Simulation summary

compound  system  method  remark  log10 of the net rate per site in s⁻¹, ignoring competing reactions (150 °C)  log10 of the net rate per site in s⁻¹, ignoring competing reactions (250 °C)  log10 of the net rate per site in s⁻¹, ignoring competing reactions (350 °C)  log10 of the net rate per site in s⁻¹, ignoring competing reactions (450 °C)
bare TiN(100)  reaction pyridine → C5H4N* + H* (by C-H scission, with the H going to the surface's N), 1.16 nm² cell, gas at 10 Pa  transition-state theory on rev-vdW-DF2//r2SCAN+rVV10  this method missed its lab check on sticking probabilities; its electronic state is in doubt; the product can fall back, so it assumes a further step that takes 1 s; with estimated vibrations  -12.7  -12.8  -12.8  -12.7
SiOCH model surface of methylated a-SiO2 (2.8 Si-CH3/nm², 1.4 OH/nm²)  reaction BuPO3H2 → O2P(OH)Bu* + H* (by O-H scission, opening one of the surface's Si-O bonds; BuPO3H2 = butylphosphonic acid), 10 Pa gas pressure, 1.45 nm² cell  transition-state theory on rev-vdW-DF2//r2SCAN+rVV10  this method missed its lab check on sticking probabilities; a lower path may exist; one patch of a glass that a learned potential made; the product can fall back, so it assumes a further step that takes 1 s; the slab may have a lower form; with estimated vibrations  -10.7  -11.8  -12.6  -13.2